Computed values

- Al₂B₂P₃N [#156]: r²SCAN+SOC density of states within about 0.2 eV of the Fermi level 0.021 states/eV per atom
- Zr4C2TeSe [P-6m2]: r²SCAN bulk modulus 150 GPa
- AuCu₇ [#225]: EAM (force field) volume 12.5 Å³ per atom
- WCrPt₆ [#25]: HSE12s density of states within about 0.4 eV of the Fermi level 0.526 states/eV per atom, largest spin moment on one atom 3.549 μB
- FeNiAu₂ [#99]: LDA density of states within about 0.2 eV of the Fermi level 0.813 states/eV per atom, mean Fermi velocity 3.122 10⁵ m/s, spin polarisation near the Fermi level -63.07 %, largest spin moment on one atom 2.635 μB, magnetocrystalline anisotropy (positive for an easy axis) -0.154 meV/atom, magnetocrystalline anisotropy per volume (positive for an easy axis) -1.784 MJ/m³
- Li₃NbS₂Se₂ [#35], +0.8% isotropic strain within the (100) plane: SOGGA (remark: doubtful) hole mass (harmonic mean over directions) 1.748 m_e
- Sc₂In₂As₃F₃ [#5]: LAK (remark: doubtful: it includes the strain energy of another functional's geometry) formation energy -1.91 eV per atom
- CoTi₂S₄ [#12], at a pressure of 2 GPa: TM density of states within about 0.2 eV of the Fermi level 0.555 states/eV per atom